triclinic Ga$_4$In$_3$Sn$_2$ [P$\bar{1}$] | r2SCAN | elastic stiffness constant C$_{45}$: 3.0 GPa | elastic stiffness constant C$_{46}$: -1.2 GPa | elastic stiffness constant C$_{56}$: -4.0 GPa
rhombohedral Mn$_3$SiW$_2$ [R$\bar{3}$m] | r2SCAN | elastic stiffness constant C$_{11}$: 478 GPa | elastic stiffness constant C$_{12}$: 152 GPa | elastic stiffness constant C$_{13}$: 127 GPa | elastic stiffness constant C$_{33}$: 503 GPa | elastic stiffness constant C$_{44}$: 141 GPa | elastic stiffness constant C$_{14}$: 2.9 GPa
KMn(CN)3 [P21/c] | r2SCAN | elastic stiffness constant C$_{46}$: 3.3 GPa
V3S [I-42m] | r2SCAN | elastic stiffness constant C$_{11}$: 315 GPa | elastic stiffness constant C$_{12}$: 150 GPa | elastic stiffness constant C$_{13}$: 151 GPa | elastic stiffness constant C$_{33}$: 390 GPa | elastic stiffness constant C$_{44}$: 102 GPa | elastic stiffness constant C$_{66}$: 129 GPa
CaLaBi [I4/mmm] | r²SCAN+rVV10 | elastic stiffness constant C$_{11}$: 66.3 GPa | elastic stiffness constant C$_{12}$: 12.6 GPa | elastic stiffness constant C$_{13}$: 26.5 GPa | elastic stiffness constant C$_{33}$: 96.0 GPa | elastic stiffness constant C$_{44}$: 28.5 GPa | elastic stiffness constant C$_{66}$: 27.5 GPa
monoclinic Pd$_4$ScSn [C2/m] | r2SCAN | elastic stiffness constant C$_{11}$: 200 GPa | elastic stiffness constant C$_{12}$: 137 GPa | elastic stiffness constant C$_{13}$: 106 GPa | elastic stiffness constant C$_{22}$: 177 GPa | elastic stiffness constant C$_{23}$: 148 GPa | elastic stiffness constant C$_{33}$: 178 GPa
monoclinic Ga$_3$Hf$_2$Ni [Cm] | r2SCAN | elastic stiffness constant C$_{44}$: 92.0 GPa | elastic stiffness constant C$_{55}$: 68.8 GPa | elastic stiffness constant C$_{66}$: 89.9 GPa | elastic stiffness constant C$_{15}$: -2.9 GPa | elastic stiffness constant C$_{25}$: 6.1 GPa | elastic stiffness constant C$_{35}$: 6.3 GPa
monoclinic Ca$_3$Ga$_2$Sr$_2$ [C2/m] | r2SCAN | elastic stiffness constant C$_{44}$: 16.7 GPa | elastic stiffness constant C$_{55}$: 14.4 GPa | elastic stiffness constant C$_{66}$: 20.1 GPa | elastic stiffness constant C$_{15}$: -0.7 GPa | elastic stiffness constant C$_{25}$: -2.4 GPa | elastic stiffness constant C$_{35}$: 5.2 GPa
tetragonal MoNi$_8$ [I4/mmm] | r2SCAN | elastic stiffness constant C$_{11}$: 387 GPa | elastic stiffness constant C$_{12}$: 112 GPa | elastic stiffness constant C$_{13}$: 200 GPa | elastic stiffness constant C$_{33}$: 315 GPa | elastic stiffness constant C$_{44}$: 142 GPa | elastic stiffness constant C$_{66}$: 58.8 GPa
monoclinic C$_6$Nb$_2$Sc$_3$W [C2/m] | r2SCAN | elastic stiffness constant C$_{44}$: 190 GPa | elastic stiffness constant C$_{55}$: 189 GPa | elastic stiffness constant C$_{66}$: 193 GPa | elastic stiffness constant C$_{15}$: -17.9 GPa | elastic stiffness constant C$_{25}$: 18.1 GPa | elastic stiffness constant C$_{35}$: 0.0 GPa
triclinic Mn$_3$O$_{24}$P$_6$Sn [P1] | r²SCAN+U | elastic stiffness constant C$_{11}$: 125 GPa | elastic stiffness constant C$_{12}$: 19.1 GPa | elastic stiffness constant C$_{13}$: 48.1 GPa | elastic stiffness constant C$_{22}$: 131 GPa | elastic stiffness constant C$_{23}$: 52.4 GPa | elastic stiffness constant C$_{33}$: 103 GPa
triclinic O$_7$S$_2$Sr [P$\bar{1}$] | r2SCAN | elastic stiffness constant C$_{11}$: 32.7 GPa | elastic stiffness constant C$_{12}$: 18.1 GPa | elastic stiffness constant C$_{13}$: 20.3 GPa | elastic stiffness constant C$_{22}$: 23.6 GPa | elastic stiffness constant C$_{23}$: 20.0 GPa | elastic stiffness constant C$_{33}$: 30.5 GPa
tetragonal AgAu$_6$Ge [P4/mmm] | r2SCAN | elastic stiffness constant C$_{11}$: 137 GPa | elastic stiffness constant C$_{12}$: 130 GPa | elastic stiffness constant C$_{13}$: 126 GPa | elastic stiffness constant C$_{33}$: 139 GPa | elastic stiffness constant C$_{44}$: 8.3 GPa | elastic stiffness constant C$_{66}$: 14.0 GPa
monoclinic Br$_4$GaLi [P2$_1$/c] | r²SCAN+rVV10 | elastic stiffness constant C$_{46}$: -0.1 GPa
ilmenite-type LiO$_3$Ta | r2SCAN | elastic stiffness constant C$_{11}$: 241 GPa | elastic stiffness constant C$_{12}$: 116 GPa | elastic stiffness constant C$_{13}$: 18.8 GPa | elastic stiffness constant C$_{33}$: 130 GPa | elastic stiffness constant C$_{44}$: 19.4 GPa | elastic stiffness constant C$_{14}$: 11.1 GPa
tetragonal Al$_4$CoRh$_2$ [P4/mmm] | r2SCAN | elastic stiffness constant C$_{11}$: 282 GPa | elastic stiffness constant C$_{12}$: 76.2 GPa | elastic stiffness constant C$_{13}$: 117 GPa | elastic stiffness constant C$_{33}$: 248 GPa | elastic stiffness constant C$_{44}$: 80.3 GPa | elastic stiffness constant C$_{66}$: 51.8 GPa
elpasolite Cs2NaYBr6 [Fm-3m] | r²SCAN+rVV10 | elastic stiffness constant C$_{11}$: 43.5 GPa | elastic stiffness constant C$_{12}$: 9.5 GPa | elastic stiffness constant C$_{44}$: 9.2 GPa
rhombohedral Ag$_3$Bi$_2$K$_2$Rb [R$\bar{3}$m] | r²SCAN+rVV10 | elastic stiffness constant C$_{11}$: 38.8 GPa | elastic stiffness constant C$_{12}$: 14.8 GPa | elastic stiffness constant C$_{13}$: 13.6 GPa | elastic stiffness constant C$_{33}$: 37.5 GPa | elastic stiffness constant C$_{44}$: 14.4 GPa | elastic stiffness constant C$_{14}$: -4.9 GPa
triclinic BiMnNbO$_5$ [P$\bar{1}$] | r²SCAN+U | elastic stiffness constant C$_{11}$: 95.1 GPa | elastic stiffness constant C$_{12}$: 30.4 GPa | elastic stiffness constant C$_{13}$: 35.2 GPa | elastic stiffness constant C$_{22}$: 94.1 GPa | elastic stiffness constant C$_{23}$: 27.8 GPa | elastic stiffness constant C$_{33}$: 93.1 GPa
C13H8AgF3N4O3S2 [P-1] | r²SCAN+rVV10 | elastic stiffness constant C$_{24}$: 2.5 GPa | elastic stiffness constant C$_{25}$: -5.8 GPa | elastic stiffness constant C$_{26}$: -8.7 GPa | elastic stiffness constant C$_{34}$: -6.0 GPa | elastic stiffness constant C$_{35}$: -4.5 GPa | elastic stiffness constant C$_{36}$: -12.4 GPa
monoclinic GeLa$_2$Sn [P2$_1$/m] | r2SCAN | elastic stiffness constant C$_{11}$: 123 GPa | elastic stiffness constant C$_{12}$: 25.1 GPa | elastic stiffness constant C$_{13}$: 38.9 GPa | elastic stiffness constant C$_{22}$: 109 GPa | elastic stiffness constant C$_{23}$: 49.8 GPa | elastic stiffness constant C$_{33}$: 111 GPa
Na2ZnGe2S6 [Cc] | r2SCAN | elastic stiffness constant C$_{46}$: 2.2 GPa
monoclinic AuCrSrTe$_3$ [P2$_1$/m] | r²SCAN+rVV10 | elastic stiffness constant C$_{11}$: 47.6 GPa | elastic stiffness constant C$_{12}$: 28.1 GPa | elastic stiffness constant C$_{13}$: 36.1 GPa | elastic stiffness constant C$_{22}$: 92.4 GPa | elastic stiffness constant C$_{23}$: 31.2 GPa | elastic stiffness constant C$_{33}$: 73.2 GPa
tetragonal AuInY$_2$ [P4/mmm] | r2SCAN | elastic stiffness constant C$_{11}$: 108 GPa | elastic stiffness constant C$_{12}$: 52.5 GPa | elastic stiffness constant C$_{13}$: 60.7 GPa | elastic stiffness constant C$_{33}$: 106 GPa | elastic stiffness constant C$_{44}$: 41.6 GPa | elastic stiffness constant C$_{66}$: 40.3 GPa
triclinic O$_{16}$P$_3$VZn$_6$ [P1] | r2SCAN | elastic stiffness constant C$_{45}$: -0.5 GPa | elastic stiffness constant C$_{46}$: -0.4 GPa | elastic stiffness constant C$_{56}$: -7.4 GPa
orthorhombic CrNbTi [Imma] | r2SCAN | elastic stiffness constant C$_{44}$: 50.1 GPa | elastic stiffness constant C$_{55}$: 29.0 GPa | elastic stiffness constant C$_{66}$: 52.9 GPa
La3Ga3Si [Imm2] | r2SCAN | elastic stiffness constant C$_{44}$: 37.4 GPa | elastic stiffness constant C$_{55}$: 37.3 GPa | elastic stiffness constant C$_{66}$: 50.6 GPa
cubic H$_3$NaNi [Pm$\bar{3}$m] | r2SCAN | elastic stiffness constant C$_{11}$: 166 GPa | elastic stiffness constant C$_{12}$: 34.7 GPa | elastic stiffness constant C$_{44}$: 66.3 GPa
Tm2Rh3Ge5 [C2/c] | r2SCAN | elastic stiffness constant C$_{46}$: -4.2 GPa
In2SnTe2 [C2/m] | r²SCAN+rVV10 (remark: elastically unstable) | elastic stiffness constant C$_{44}$: 32.4 GPa | elastic stiffness constant C$_{55}$: 14.6 GPa | elastic stiffness constant C$_{66}$: 2.2 GPa | elastic stiffness constant C$_{15}$: 3.4 GPa | elastic stiffness constant C$_{25}$: -5.2 GPa | elastic stiffness constant C$_{35}$: 2.2 GPa
orthorhombic Fe$_2$O$_5$Sr$_2$ [Fmmm] | r²SCAN+U | elastic stiffness constant C$_{44}$: 68.7 GPa | elastic stiffness constant C$_{55}$: 64.0 GPa | elastic stiffness constant C$_{66}$: 47.9 GPa
orthorhombic Au$_5$La$_3$Zn$_6$ [Immm] | r2SCAN | elastic stiffness constant C$_{11}$: 141 GPa | elastic stiffness constant C$_{12}$: 91.4 GPa | elastic stiffness constant C$_{13}$: 64.4 GPa | elastic stiffness constant C$_{22}$: 121 GPa | elastic stiffness constant C$_{23}$: 72.9 GPa | elastic stiffness constant C$_{33}$: 123 GPa